Calculated properties

formula; case; theory; remark; result
low-quartz SiO2 (0001) surface covered with geminal silanols at 9.7 OH groups per nm²; etch step (*O)2SiF2 + CF4(g) → (*O)SiF3 + *OCF3 (CF4 breaking the Si-O back bond), 1.44 nm² cell; rev-vdW-DF2//r2SCAN+rVV10; "r2SCAN+rVV10 missed its lab check on barriers; a lower path may exist"; "barrier height ΔE‡ above the adsorbed pre-reaction complex 4.17 eV; ΔETS vs. isolated reactants 4.03 eV; energy barrier for the reverse reaction 2.05 eV; Ea,overall (largest value of later-state energy minus earlier-state energy) 4.17 eV"
Si(100)-(2×1) with one Si–OH and one Si–H on every dimer (same-side OH ordering along the row); reaction O-H* + InMe3 → O-InMe2* + CH4 (first ligand exchange), 1.18 nm² cell; rev-vdW-DF2//r2SCAN+rVV10; r2SCAN+rVV10 missed its lab check on barriers; "intrinsic activation energy (adsorbed state to transition state) 0.58 eV; ΔETS (vs. separated reactants) -0.22 eV; back-reaction barrier from the surface-bound products 1.64 eV; overall barrier for reaction and desorption, taken as the largest uphill energy difference from any earlier to any later state 0.58 eV"
Si0.5Ge0.5(100) (2×1) reconstruction with one H on each atom of the dimers; "etch step (*Ge)GeF3 + HF(g) + H2O(g) → *GeH + GeF4(g) + H2O(g) (HF breaking the last Ge-Ge back bond, with H2O as the proton's relay; once the site has reacted with 2 HF), 1.22 nm² cell"; HSE06-D3(BJ)//r2SCAN+rVV10; "r2SCAN+rVV10 missed its lab check on barriers; one random arrangement of the alloy"; "barrier height measured from the adsorbed state 2.28 eV; ΔETS (relative to the separated reactants) 1.39 eV; energy barrier of the back reaction from the adsorbed products 0.93 eV"